First-principles data

brookite (TiO₂), (010)-oriented surface, film thickness 4.6 Å
functional: GGA-PBE
surface energy γ: 0.59 J/m2
experimental value: TiO2 (brookite, Pbca): mean surface energy = 1 J/m² (calorimetry)